Simulation summary

Q: What does PBEsol give for the AlNbTi(11-20) surface (No. 194) (9.2 Å film)?
A: The work function φ is 4.59 eV.